HSE06 run on layer of (100)-oriented o-Hf₀.₅Zr₀.₅O₂ with an amorphous SiO₂ underlayer, O atom (bonded to 1 Si at 1.58 Å and 1 Hf at 2.07 Å with an angle of 97°; 4.7 Å from the defect's centre; 0.5 Å into the amorphous SiO2 from the interface) at an O vacancy (charge 0; 3.0 Å into the orthorhombic Hf0.5Zr0.5O2 from the interface) in a stack (remark: one small model of the interface; the alloy is an ordered stand-in) finished: oxygen partial atomic charge (IAO scheme, ground state) = -0.88 e
HSE06 run on Al2O3 on Ge(001), O atom (bonded to 2 Al at 1.87 to 1.90 Å and 1 Ge at 1.91 Å; 3.4 Å from the defect's centre; 1.3 Å into the amorphous Al2O3 from the interface) at a Ge dangling bond (backed by three Ge) with N in place of the Ge (charge -1; spin moment 1 μB; 1.1 Å into the Ge from the interface) in a stack (remark: one small model of the interface) finished: oxygen partial atomic charge (IAO scheme, ground state) = -0.85 e
HSE06 run on amorphous HfO₂/amorphous InGa₃Zn₂O₈ heterostructure, O atom (bonded to 1 H at 1.00 Å and 3 Ga at 1.97 to 2.20 Å; bonded to the added H; 3.2 Å into the amorphous InGa3Zn2O8 from the interface) at Ti on Ga's site with added H (charge +2; 2.7 Å into the amorphous InGa3Zn2O8 from the interface) in a stack (remark: one small model of the interface; includes a wider rearrangement of the stack) finished: oxygen partial atomic charge (IAO scheme, ground state) = -0.70 e
HSE06 run on film of HfO₂ on SiO₂-covered Si(110), O atom (bonded to 2 Si at 1.62 to 1.63 Å with an angle of 132°; 2.6 Å from the defect's centre; 2.2 Å into the amorphous SiO2 from the SiO2/HfO2 interface nearest the channel's upper face) at an O vacancy (charge 0; 1.0 Å into the amorphous SiO2 from the SiO2/HfO2 interface nearest the channel's upper face) in a stack (remark: one small model of the interface) finished: oxygen partial atomic charge (IAO scheme, ground state) = -0.90 e
HSE06 run on amorphous Al₂O₃/amorphous InGaZn₄O₇ heterostructure, O atom (bonded to 3 Al at 1.83 Å; 2.5 Å from the defect's centre; 5.0 Å into the amorphous Al2O3 from the interface) at an O vacancy with added N (charge -1; 5.3 Å into the amorphous Al2O3 from the interface) in a stack (remark: one small model of the interface) finished: oxygen partial atomic charge (IAO scheme, ground state) = -0.91 e
HSE06 run on SiO₂-covered GaN(11̄00), O atom (bonded to 1 Si at 1.60 Å and 1 Ga at 1.83 Å with an angle of 124°; 3.6 Å from the defect's centre; 0.7 Å into the amorphous SiO2 from the interface) at an N vacancy with added 2 H (charge +1; 0.3 Å into the amorphous SiO2 from the interface) in a stack (remark: one small model of the interface; atoms move off their sites; a lower structure may be missing) finished: oxygen partial atomic charge (IAO scheme, ground state) = -0.87 e
HSE06 run on amorphous ZrO2 on amorphous SiO2, O atom (bonded to 2 Si at 1.70 to 1.73 Å and 1 Zr at 2.31 Å; 3.8 Å from the defect's centre; 0.2 Å into the amorphous ZrO2 from the interface) at an O vacancy (charge +2; 3.1 Å into the amorphous SiO2 from the interface) in a stack (remark: one small model of the interface) finished: oxygen partial atomic charge (IAO scheme, ground state) = -0.90 e
HSE06 run on SiO₂/Si₀.₂₅Ge₀.₇₅(001) stack (unstrained substrate), O atom (bonded to 2 Si at 1.61 to 1.63 Å with an angle of 138°; 3.3 Å from the defect's centre; 1.4 Å into the amorphous SiO2 from the interface) at a Ge dangling bond (backed by two Si and one Ge) (charge 0; spin moment 1 μB; 0.9 Å into the Si0.25Ge0.75 from the interface) in a stack (remark: one small model of the interface; the alloy is an ordered stand-in) finished: oxygen partial atomic charge (IAO scheme, ground state) = -0.91 e